Calculated properties

- β-triboron silicide, substitutional C on the Si site, 8i site at (0.23, 0.25, 0.56), under the growth conditions most favorable for the defect: r2SCAN with HSE06 band edges formation energy with Fermi level at valence band top (charge 0) 2.44 eV, formation energy with Fermi level at valence band top (charge -1) 4.13 eV, formation energy with Fermi level at valence band top (charge -2) 6.48 eV